DFT results

## a-InGaZnO4 (cooling rate 270 K/ps), In atom (bonded to 5 O; to 6 O without the defect; 2.55 Å from the defect) at an O vacancy (charge 0; the missing O was bonded to 2 In and 1 Ga; nearest metals Ga at 1.6 Å, In at 1.7 Å, In at 2.5 Å, In at 3.5 Å and In at 3.5 Å)
HSE06 on r2SCAN geometries results
remark: such values missed their lab check, which had only other elements; a learned potential made the glass
quadrupole coupling constant C_Q of ¹¹⁵In: 286 MHz

## a-Ga2O3, O atom (bonded to 3 Ga; 2.70 Å from the defect) at an O vacancy (charge 0; the missing O was bonded to 3 Ga; nearest metals Ga at 1.4 Å, Ga at 1.6 Å, Ga at 2.1 Å, Ga at 3.0 Å and Ga at 3.4 Å)
HSE06 on r2SCAN geometries results
remark: such values missed their lab check; a learned potential made the glass
¹⁷O quadrupolar coupling constant C_Q: 4.18 MHz

## loss of one H atom from adsorbed SiH2 to the Mo(111) surface, leaving SiH* and H*
RPBE//rev-vdW-DF2 results
energy barrier for the surface reaction from the adsorbed initial state: 0.11 eV

## BaAg2Sn2 (I4/mmm), r2SCAN structure
DFT (PBEsol) results
product of bulk resistivity and electron mean free path for current along a, with constant mean free path: 19.4 ×10⁻¹⁶ Ω m²
c-axis ρ₀λ figure of merit in the constant-mean-free-path approximation: 13.1 ×10⁻¹⁶ Ω m²
ρλ (constant λ, from direction-averaged σ): 16.7 ×10⁻¹⁶ Ω m²

## free-standing ZrO2 slab (parent phase: monoclinic P21/c, orientation: (111), cation layers: 5), with 1 NH3 taken up on each face per 49 Å² cell
r2SCAN+rVV10 results
remark: not checked against measurements; sensitive to the arrangement of H; the k-mesh can miss a band edge
ionisation energy (mean of both faces): 6.03 eV
mean of the top- and bottom-surface EAs: 1.75 eV
calculated Eg (counting any surface states): 4.29 eV

## the reaction cyclo[CH2CH2CH2CHCHCH]* → chd* + H* on Ru(10-11), chd: 1,3-cyclohexadiene
harmonic transition-state theory on RPBE//rev-vdW-DF2 results
log10(k1/s⁻¹), forward step, T = 200 °C: 13.0
log10(k1/s⁻¹), forward step, T = 300 °C: 13.0
log10(k1/s⁻¹), forward step, T = 400 °C: 13.0
log10 kb (s⁻¹ per site, unit coverages) at 300 °C: 9.5

## GaN (P63mc) with Mg on 2.08% of the Ga sites (9.2×10²⁰ cm⁻³), periodic array of neutral dopants, at the undoped r2SCAN lattice, no spin-orbit coupling
LAK on r2SCAN geometries results
remark: the same calculation in HSE06 missed its lab check
calculated Δ(EC − EV) of the pristine host with the same density p of jellium-compensated holes: 0.020 eV
increase in the optical gap ΔEg,opt (undoped host, equal hole density in jellium): 0.247 eV
optical mass of the pristine host at the same hole density with compensating jellium: 1.47 m₀
unscreened plasma frequency ħω_p (undoped host, same hole density, compensating jellium): 0.925 eV

## vacant O site in amorphous In–Ga–Zn oxide (In:Ga:Zn = 1:3:6), 154-atom sample no. 2, Fermi level at the conduction band minimum, against ½O2
HISS results
remark: a learned potential made the glass; not checked against measurements
formation energy at the most stable site in charge state 0: 3.02 eV

## gas-phase reaction AuCl(CNMe) → AuCl + CNMe, CNMe: methyl isocyanide
ωB97M(2)//PBE0-D3(BJ) results
remark: this method missed its lab check
bond dissociation enthalpy at 298 K: 266.7 kJ/mol

## amorphous In-Ga-O with In:Ga = 2:1, O atom (bonded to 5 In; 3.21 Å from the defect) at an O vacancy (charge 0; the missing O was bonded to 4 In; nearest metals In at 1.9 Å, In at 2.1 Å, In at 2.2 Å, In at 2.6 Å and In at 3.6 Å)
HSE06 on r2SCAN geometries results
remark: such values missed their lab check; a learned potential made the glass; it may ionize in a larger cell
¹⁷O quadrupolar coupling constant C_Q: -2.00 MHz

## 4H-silicon carbide (P6_3mc), diffusion of interstitial La, path: the lowest for long-range travel within one plane, charge +3
r2SCAN meta-GGA results
remark: not checked against measurements
Em(ΔV/V0 = -1.5%, hydrostatic strain): 2.750 eV
Em(ΔV/V0 = +1.5%, hydrostatic strain): 2.836 eV
diffusion barrier at -2% equibiaxial strain in the (001) plane: 2.750 eV
diffusion barrier at +2% equibiaxial strain in the (001) plane: 2.853 eV
activation energy for migration in the most favorable orientation, uniaxially stressed along [100] to -1% strain: 2.603 eV
activation energy for migration in the most favorable orientation, uniaxially stressed along [100] to +1% strain: 2.739 eV

## monoclinic hafnium oxide (P2_1/c), Ru interstitial defect, charge +2, spin 1, about Ci symmetry, nucleus: Ru with 4 O at 2.00 Å and 2 Hf at 2.56 to 2.57 Å, part of the defect and with the most spin
HSE06 hybrid DFT results
remark: the ground state is unsure
Voronoi spin population of the atom: 1.640 electrons
l = 0 projected spin population in the atom's PAW sphere: 0.026 electrons
spin-up minus spin-down p occupation in the atom's PAW sphere: 0.004 electrons
integrated d spin density inside the atomic PAW sphere: 1.506 electrons

## CH3NC(CH3)(O)NCH3 adsorbed on Rh(111)
RPBE//rev-vdW-DF2 results
remark: the same calculation in rev-vdW-DF2 missed its lab check
formation energy relative to CH4(g), NH3(g), H2O(g) and H2(g): 7.07 eV

## Al(N(CH3)2)(C2H5)(ads) on Al3Ta(110) with outermost Al layer
optB88-vdW//rev-vdW-DF2 results
remark: the same calculation in rev-vdW-DF2 missed its lab check
energy of formation from Al(s), CH4(g), NH3(g) and H2(g): 1.24 eV

## borosilicate glass with four B to 15 Si (modelled as Si30B8O72), reaction Si-O + HF → Si-F + H-O of one molecule with one Si-O bond, at one 1.63 Å bond picked for a low product, with the attacked Si bonded to 4 O, and the leaving O to 1 B and 1 Si at an angle of 137° to the bond
transition-state theory on r2SCAN+rVV10 results
remark: not checked against measurements; the glass is a bond-switching model; may be several orders of magnitude too high; no tunnelling or back reaction
log10 of the rate constant in s⁻¹ from the pre-reaction complex at 25 °C: -0.9
log10 per-bond rate (s⁻¹, equilibrated with 1 bar of gas, 25 °C): -3.4

## one Li atom on free-standing monolayer 1H-MoSe2 with a vacancy of one Mo and all its six Se neighbours
r2SCAN+rVV10 results
remark: not checked against measurements; the top is a crossing of two electronic states; the empty opening is metastable; assumes that the spin changes freely; leaving the opening costs more; this method shows no barrier at that structure
penetration barrier through the sheet from the landing site: -0.02 eV